Computed values

With r2SCAN+rVV10, we obtain for TaCo₂Al₅ [I4/mmm, #139] a volume per atom of 13.4 Å³ per atom.

With PBEsol, we obtain for Gd₂Ni₈SiGe [Immm, #71] a near-Fermi-level density of states (DOS, window half-width ≈ 0.4 eV) of 0.643 states/eV per atom, a spin polarisation in the vicinity of the Fermi level of 1.89 % and a largest on-site spin moment of 6.953 μB.